Calculated properties

monoclinic CHfN2Ti6Zr2 (Cm, monoclinic); PET-OMat-S (machine-learned potential); average volume per atom: 15 A^3/atom
orthorhombic H2PtRb (Cmcm, orthorhombic); HSEsol (remark: doubtful: the k-mesh, or the interpolation on it, may be too coarse); density of states within about 0.2 eV of the Fermi energy: 0.141 states/eV per atom